Computed values

According to HSE, Bi2BrF5 (Pm) has a calculated Eg of 4.87 eV. According to r²SCAN+rVV10, As3Ba3OTa (Pnma) has a density of 5.47 g/cc, an E_hull (compound itself excluded from the hull) of -65 meV/atom and a cohesive energy of 5.08 eV per atom.